First-principles data

compound, symmetry, theory, result
Ce2MgSn4Bi, I4/mmm, r²SCAN, V/N 26.9 Å3/atom
KAs₂Te, C2/c, r2SCAN+rVV10, density ρ 4.17 g/cc; energy above the lowest-energy combination of other phases -5 meV atom⁻¹; energy of cohesion 2.90 eV/atom